ordered Hf$_{0.5}$Zr$_{0.5}$O$_{2}$ (space group Pc), complex of substitutional W on the Hf site and substitutional Y on the Hf site (W$_\text{Hf}$–Y$_\text{Hf}$), polar orthorhombic phase, Hf and Zr in alternate (001) planes, charge -1, spin 1, about C1 symmetry, nucleus: O with 1 W at 2.04 Å, 1 Hf at 2.13 Å and 1 Zr at 2.15 Å, 2.04 Å from the atom with the most spin by r2SCAN on HSE06 geometries → ¹⁷O NQCC 2.62 MHz, Voronoi spin population of the atom 0.080 electrons